According to DFT-PBEsol, polar o-HfO2 co-doped on the cation sublattice with Ba (6.25%) and Mo (6.25%) (zero stress, single Hf28Ba2Mo2O64 SQS, single domain, axis 1 ∥ long axis, axis 3 ∥ P (fluorite reference)) (remark: not checked against measurements) has a stiffness tensor element c11 of 256 GPa, a stiffness tensor element c22 of 332 GPa, a stiffness tensor element c33 of 334 GPa, a stiffness tensor element c23 of 121 GPa, a stiffness tensor element c13 of 84 GPa and a stiffness tensor element c12 of 107 GPa. According to LAK with a full core hole on r2SCAN geometries, an O atom (neighbours Zn at 1.94 Å (which has 4 O), In at 2.05 Å (5 O), In at 2.06 Å (5 O)) in amorphous InGaZnO4 (cooled at 270 K/ps) (defect-free, quenched sample 2, 1 eV broadening, energy scale calibrated to ZnO's measured peak) (remark: such values missed their lab check; a learned potential made the glass) has an onset energy of the oxygen K-edge NEXAFS spectrum at the 0.25 Mb level of 530.98 eV, a center of mass of the O K-edge XAS spectrum between 528 and 548 eV of 538.58 eV, an O K-edge XANES peak energy (peak 1 of 4) of 533.0 eV, an O K-edge NEXAFS peak energy (2nd peak out of 4) of 536.1 eV, an O K-edge photoabsorption peak location (no. 3 of 4) of 544.9 eV and a 4th peak energy in O K-XANES (of 4 peaks) of 546.8 eV. At the DFT-r2SCAN level, interstitial gold diffusion in ferroelectric orthorhombic HfO2 (path: the lowest for long-range travel along one line, charge +3) (remark: a rival form or path lies close; not checked against measurements) shows a lowest principal value of the elastic dipole difference, saddle point minus orientation-averaged ground state (positive = expansive) of -16.9 eV, a second-largest eigenvalue of the migration dipole tensor P_sad − ⟨Pgs⟩, ground state averaged over its orientations, positive sign for dilation of -0.3 eV and a highest principal value of the activation elastic dipole tensor (saddle point minus orientation-averaged ground state, positive for expansion) of 19.4 eV. At the DFT-r2SCAN level, a Zn atom (bonded to 4 O; 2.19 Å from the defect) at interstitial H (charge -1; as a hydroxyl; nearest metals Zn at 2.2 Å, In at 2.4 Å, In at 2.6 Å, Ga at 2.7 Å and Zn at 3.2 Å) in amorphous oxide with a metal composition of In:Ga:Zn = 4:1:1 (remark: such values missed their lab check; a learned potential made the glass; the structure isn't a minimum in HSE06; metals trap two of the electrons, and in HSE06 such forms are almost never as stable as charge +1; includes a lasting rearrangement of the glass) shows a ⁶⁷Zn NQCC (C_Q) of 26.6 MHz and an EFG asymmetry parameter η of 0.33. At the DFT (LDA) level, wurtzite AlN with Mg on 8.33% of the cation sites and Si on 8.33% of the cation sites (stress-free, one quasi-random Al40Mg4Si4N48 cell) (remark: the same calculation in r2SCAN+rVV10 missed its lab check) shows an optical dielectric constant normal to the c-axis of 4.48 and a high-frequency dielectric constant parallel to the c axis of 4.72. At the HSE06 on r2SCAN geometries level, an In atom (neighbours O at 2.04, 2.09, 2.18, 2.18 and 2.42 Å; nearest metal Ga at 3.04 Å; 5.27 Å from the defect) at an O vacancy holding one H (charge 0; as H on metal; the missing O was bonded to 2 In, 1 Ga and 1 Zn; nearest metals In at 1.9 Å, Zn at 2.0 Å, Ga at 2.6 Å, In at 2.6 Å and Zn at 3.0 Å) in amorphous oxide with a metal composition of In:Ga:Zn = 1:3:6 (remark: a learned potential made the glass; this form is never the stable one in HSE06) shows a s contribution to the local spin moment in the PAW sphere of 0.006 electrons, a p-orbital spin population in the atom's PAW sphere of 0.007 electrons and a d component of the site-projected spin magnetisation (PAW sphere) of 0.007 electrons. According to ωB97M-V//ωB97X-D3(BJ), gaseous Mo(CO)(N2) (name: carbonyl(dinitrogen)molybdenum) (remark: a ground state's spin is unsure) has a Mo(4d) character of the hole left by vertical ionisation of 66 %, a C(2p) character of the hole left by vertical ionisation of 13 %, an O(2p) character of the hole left by vertical ionisation of 11 %, a N(2p) character of the hole left by vertical ionisation of 8 % and a root-mean-square radius of the orbital emptied on vertical ionisation of 1.9 Å. According to r2SCAN+rVV10, SiMe3Cl adsorbed on chlorinated rutile TiO2(110), with 2.6 terminal Cl and 2.6 bridging Cl per nm² (undissociated, 0.87 molecules/nm²) has a substrate deformation energy E_def,sub of 0.11 eV, a deformation energy of the adsorbate of 0.06 eV, an interaction energy between the deformed adsorbate and the deformed surface of -0.97 eV and an E_ads,nl (nonlocal dispersion part of the adsorption energy) of -0.43 eV. According to DFT-PBEsol, random vacancies on the Ru sublattice of Ru2Si [Pnma] (6.2 defects per 100 lattice sites, i.e. 9% of the Ru sublattice) has a typical spacing from one silicon atom to the closest other silicon atom of 3.15 Å, a typical dNN(Si→Ru) of 2.38 Å and a typical spacing from one ruthenium atom to the closest other ruthenium atom of 2.66 Å. According to DFT-r2SCAN, oxygen vacancy with incorporated nitrogen near the interface between amorphous HfO2 and the amorphous In2O3 beneath it (in the amorphous In2O3, 2.4 Å away from interface 1) (remark: one site in one model; shallow levels aren't counted; includes a wider rearrangement of the stack) has a stable defect charge at EF − EV = 0, with EV that of a-In2O3 of 4 e and a thermodynamically stable charge state for EF at the a-In2O3 CBM of 2 e. At the PBE0-D3(BJ)//ωB97X-D3(BJ) level, the gas-phase dissociative electron attachment e⁻ + SnMe3(SMe) → SnMe3 + SMe⁻ (remark: not checked against measurements) shows a thermodynamic threshold energy at 0 K of 1.34 eV. At the RPBE level, Cl at the Σ17 (530)[001] symmetrical tilt grain boundary in body-centred cubic Mo (solute concentration at the boundary of 1 atom/0.87 nm²) (remark: the same calculation in r2SCAN missed its lab check) shows an impurity segregation energy from substitutional solution in bulk molybdenum, energetically most favourable site (negative if bound) of -1.77 eV. At the r2SCAN+rVV10 level, the etch step CH3F(g) → CH3 (on 2 Cu) + F (on 2 Cu) (CH3F breaking its C-F bond) on uncovered Cu(100) surface (1.01 nm² surface cell) (remark: not checked against measurements) shows an energy of adsorption before the reaction step (negative if bound) of -0.31 eV and a ΔE from the separated reactants to the product of -1.14 eV. At the ωB97X-D3(BJ) level, the gas-phase reaction Hf(N(CH3)2)3Cp + SiH3NHSiH3 → Hf(N(SiH3)2)(N(CH3)2)2Cp + HN(CH3)2 (second reactant: a molecular model of an imide bridge; surface modeled: silicon nitride) shows a ΔS of reaction at 1 bar and 298 K of -32.2 J/(mol K) and a ΔZPVE from reactants to products of 7.8 kJ/mol. At the CCSD(T)//ωB97X-D3(BJ) level, gaseous In(OH) (name: hydroxoindium) (remark: not checked against measurements; more diffuse functions might bind the anion more) shows an adiabatic electron affinity (EA_a) of 0.07 eV and a vertical electron detachment energy of the anion of 0.13 eV. According to B2GP-PLYP-D3(BJ)//ωB97X-D3(BJ), gaseous BCl2(OtBu) (name: (tert-butoxy)dichloroborane) (remark: not checked against measurements; the ion is at best metastable) has a vertical electron detachment energy of the anion of 1.29 eV.